* a regular In-O bond near the interface of amorphous Al2O3 on amorphous InGaZn4O7, 2.0 Å into the amorphous InGaZn4O7 from interface 2, total charge 0, reaction: among the atoms of In-O + HF, a step that breaks In-O, Zn-F, Zn-O, Zn-O, O-H and Al-O and forms In-F, Zn-O, Zn-O, Zn-F, O-Al, Al-O and O-H: r2SCAN (remark: one path at one site in one model; a more direct path may be much lower; not checked against measurements) ΔE‡ (forward) 0.46 eV, reverse barrier 0.99 eV
* regular Zn-O bond near the a-HfO$_{2}$/a-InGaZn$_{4}$O$_{7}$ interface, 0.2 Å into the amorphous HfO2 from interface 1, total charge 0, reaction: Zn-O + H2 → Zn-H + H-O: r2SCAN+rVV10 (remark: one path at one site in one model; an end point may not be fully relaxed; the reactants have a lower arrangement; not checked against measurements) ΔE‡ (forward) 0.20 eV, energy of the final state relative to the initial state -0.79 eV
* Si_2O≡Si• defect near the interface of the La-doped HfO$_{2}$/SiO$_{2}$/Si(001) stack, 0.4 Å into the Si from interface 4, the lower (001) face of Si against SiO2, total charge 0, reaction: Si• + H2 → Si-H + H: r2SCAN (remark: one path at one site in one model; the released atom ends up bonded, not free; the same calculation in HSE06 missed its lab check) ΔE‡ (forward) 1.03 eV, reverse barrier 1.54 eV, energy of the final state relative to the initial state -0.52 eV
* regular Si-O bond near the interface of monoclinic HfO2(001) on amorphous SiO2, 0.6 Å into the amorphous SiO2 from interface 1, total charge 0, reaction: Si-O + H2O → Si-OH + H-O: HSE06 (remark: one path at one site in one model; the bonds that change differ from those named; not checked against measurements) ΔE‡ (forward) 1.59 eV, reverse barrier 1.50 eV, energy of the final state relative to the initial state 0.09 eV
* a regular As-As bond near the interface of Al2O3 on As-terminated In0.5Ga0.5As(001), 1.2 Å into the In0.5Ga0.5As from interface 1, the upper As-terminated (001) face of In0.5Ga0.5As against Al2O3, total charge +1, reaction: among the atoms of As-H-As, a step that breaks As-As and As-H and forms As-As, O-H and Al-O: HSE06 (remark: one path at one site in one model; a more direct path may be much lower; more than one step, with one saddle converged; not checked against measurements) ΔE‡ (forward) 2.38 eV
* ordinary oxygen site in the vicinity of the interface of amorphous HfO$_{2}$ on amorphous InGa$_{3}$Zn$_{2}$O$_{8}$, 1.4 Å into the amorphous InGa3Zn2O8 from interface 1, total charge +1, reaction: O-H → H on another O, sought towards the channel's middle: HISS (remark: one path at one site in one model; not checked against measurements) ΔE‡ (forward) 0.19 eV
* ordinary oxygen site in the vicinity of the interface of amorphous Al$_{2}$O$_{3}$ on amorphous In$_{3}$GaZn$_{2}$O$_{8}$, 4.2 Å into the amorphous In3GaZn2O8 from interface 2, total charge +1, reaction: O-H → H on another O, sought towards the channel's middle: HSE06 (remark: one path at one site in one model; not checked against measurements) ΔE‡ (forward) 0.21 eV
* an O vacancy near the interface of amorphous HfO2 on amorphous In3GaZn2O8, 6.0 Å into the amorphous HfO2 from interface 2, total charge +2, reaction: H in the O vacancy + H on a nearby anion → the vacancy + H2: r2SCAN (remark: one path at one site in one model; not checked against measurements) ΔE‡ (forward) 1.79 eV, reverse barrier 0.47 eV, energy of the final state relative to the initial state 1.32 eV
* a regular Al-O bond near the interface of amorphous Al2O3 on β-Ga2O3(-201), 1.7 Å into the amorphous Al2O3 from interface 1, total charge 0, reaction: among the atoms of Al-O + H2, a step that breaks Al-O and forms Al-H: HSE06 (remark: one path at one site in one model; a more direct path may be much lower; an end point may not be fully relaxed; the path dips below its start; not checked against measurements) ΔE‡ (forward) 0.19 eV
* SiO$_{2}$ on Si$_{0.75}$Ge$_{0.25}$(001) pseudomorphic to Si, Si dangling bond (backed by two Si and one Ge, a centre of the Pb family) near the interface, 0.9 Å into the Si0.75Ge0.25 from interface 1, total charge 0, reaction: Si-H → H in one of that atom's back bonds: HISS (remark: one path at one site in one model; the same calculation in HSE06 missed its lab check) ΔE‡ (forward) 1.95 eV, reverse barrier 0.13 eV, energy of the final state relative to the initial state 1.82 eV
* a Si dangling bond (backed by two O and one Si) near the interface of SiO2 on Si(110), 1.4 Å into the amorphous SiO2 from interface 1, total charge 0, reaction: Si-H + HF → Si-F + H2: HSE06 (remark: one path at one site in one model; not checked against measurements) ΔE‡ (forward) 1.55 eV
* near-interface N dangling bond with three Ga back bonds for Si$_{3}$N$_{4}$ on polar-oriented GaN, 0.8 Å into the GaN from interface 2, the N face, (000-1), of GaN against Si3N4, total charge 0, reaction: N-H + H′2 → N-H′ + HH′: RPBE (remark: one path at one site in one model; more than one step, with one saddle converged; not checked against measurements) ΔE‡ (forward) 1.47 eV, reverse barrier 1.47 eV
* Si DB with three C nearest neighbours near the interface of SiO$_{2}$/4H-SiC, polar faces, 0.8 Å into the 4H-SiC from interface 1, the Si face, (0001), of 4H-SiC against SiO2, total charge 0, reaction: Si• + H2 → Si-H + H: LC-ωPBE (remark: one path at one site in one model; the released atom ends up bonded, not free; the same calculation in HSE06 missed its lab check) ΔE‡ (forward) 1.07 eV, reverse barrier 2.48 eV, energy of the final state relative to the initial state -1.42 eV
* a-HfO$_{2}$/a-InGaZnO$_{4}$ interface with a nearby oxygen vacancy, 6.7 Å into the amorphous InGaZnO4 from interface 2, total charge 0, reaction: the O vacancy + H2 → 2 H on its cations: HSE06 (remark: one path at one site in one model; may include a change elsewhere in the stack; the reactants have a lower arrangement; not checked against measurements) ΔE‡ (forward) 0.78 eV
* Ga DB backed by three N atoms near the GaN(0001)/Al$_{2}$SiO$_{5}$ interface, 0.9 Å into the GaN from interface 1, the Ga face, (0001), of GaN against Al2SiO5, total charge 0, reaction: Ga• + H2 → Ga-H + H: r2SCAN (remark: one path at one site in one model; the released atom ends up bonded, not free; not checked against measurements) ΔE‡ (forward) 0.61 eV
* near-interface Si dangling bond backed by three C, Al$_{2}$O$_{3}$ on 4H-SiC(0001), 0.8 Å into the 4H-SiC from interface 1, the Si face, (0001), of 4H-SiC against Al2O3, total charge 0, reaction: Si• + H2 → Si-H + H: RPBE (remark: one path at one site in one model; the same calculation in HSE06 missed its lab check) ΔE‡ (forward) 0.65 eV, reverse barrier 0.10 eV, energy of the final state relative to the initial state 0.55 eV
* a Si dangling bond (backed by two Si and one O) near the interface of Al2O3 on Si(001), 0.6 Å into the Si from interface 1, the upper (001) face of Si against Al2O3, total charge +1, reaction: Si-H + H on an anion → bare Si + H2: HSE06 (remark: one path at one site in one model; this method missed its lab check) ΔE‡ (forward) 1.23 eV
* an O vacancy near the interface of amorphous La2O3 on amorphous SiO2, 1.8 Å into the amorphous La2O3 from interface 1, total charge +1, reaction: H in the O vacancy → the vacancy + H on a nearby anion: r2SCAN (remark: one path at one site in one model; a lower spin state wasn't relaxed; not checked against measurements) ΔE‡ (forward) 2.47 eV, reverse barrier 0.30 eV, energy of the final state relative to the initial state 2.17 eV
* Si dangling bond back-bonded to two N and one O near the Si$_{4}$O$_{5}$N$_{2}$/Si(001) interface, 1.9 Å into the amorphous Si4O5N2 from interface 1, total charge 0, reaction: Si-H + HF → Si-F + H2: r2SCAN+rVV10 (remark: one path at one site in one model; not checked against measurements) ΔE‡ (forward) 1.61 eV, reverse barrier 2.67 eV, energy of the final state relative to the initial state -1.06 eV
* an O vacancy near the interface of amorphous ZrO2 on amorphous SiO2, 1.2 Å into the amorphous ZrO2 from interface 1, total charge +2, reaction: H in the O vacancy + H on a nearby anion → the vacancy + H2: r2SCAN (remark: one path at one site in one model; an end point may not be fully relaxed; not checked against measurements) ΔE‡ (forward) 0.48 eV, reverse barrier 1.15 eV, energy of the final state relative to the initial state -0.67 eV
* an O vacancy near the interface of amorphous SiO2 on amorphous InGaZnO4 (model 2), 5.4 Å into the amorphous SiO2 from interface 1, total charge 0, reaction: Si-Si + a free H atom → Si• + H-Si, or a bridge of H: HISS (remark: one path at one site in one model; the start was held apart, and is no minimum; a doubtful saddle; no saddle lies above both ends; not checked against measurements) ΔE‡ (forward) 0.00 eV
* near-interface V_O, amorphous HfO$_{2}$ on 1L MoS$_{2}$, 3.1 Å into the amorphous HfO2 from interface 1, total charge +1, reaction: H in the O vacancy → the vacancy + H on a nearby anion: r2SCAN+rVV10 (remark: one path at one site in one model; not checked against measurements) ΔE‡ (forward) 2.46 eV
* a-Al$_{2}$O$_{3}$/a-InGaZnO$_{4}$ interface with a nearby oxygen vacancy, 0.2 Å into the amorphous InGaZnO4 from interface 1, total charge +2, reaction: H in the O vacancy + H on a nearby anion → the vacancy + H2: r2SCAN (remark: one path at one site in one model; not checked against measurements) ΔE‡ (forward) 1.46 eV, reverse barrier 0.67 eV, energy of the final state relative to the initial state 0.78 eV
* Si dangling bond with three Si back-bonds in the near-interface region of Si(001) covered by HfO$_{2}$, 0.7 Å into the Si from interface 2, the lower (001) face of Si against HfO2, total charge 0, reaction: Si• + H2 → Si-H + H: HISS (remark: one path at one site in one model; the bonds that change differ from those named; the released atom ends up bonded, not free; the same calculation in HSE06 missed its lab check) ΔE‡ (forward) 0.86 eV, reverse barrier 0.89 eV, energy of the final state relative to the initial state -0.03 eV